At the r²SCAN level, InAsO4·H2O (P-1, triclinic) shows a computed minimum direct band gap of 3.26 eV.